Calculated properties

Hf4ZrS5Se5 (space group Cm), sheet, 2 layers by HSE06+D3 -> theoretical E_gap 1.41 eV
Ti2MoRu (space group P4/mmm), neutral C interstitial, 32-atom cell by HSE06 -> DOS within ~0.4 eV of EF 0.588 states/eV per atom
NiNb (space group P4/mmm, no. 123) by HSE06 (remark: doubtful: it includes the strain energy of another functional's geometry) -> ΔEf -0.07 eV per atom; vs experiment: NiNb (phase not stated): formation enthalpy = -45.2 kJ/mol, or -0.234 eV/atom
Ga3B5N4As4 (space group Cm, no. 8), neutral nitrogen vacancy defect (v_N) (site 1 of 4), 32-atom supercell, elemental reference states by HSE06 (remark: doubtful: it includes the strain energy of another functional's geometry) -> E_f 1.56 eV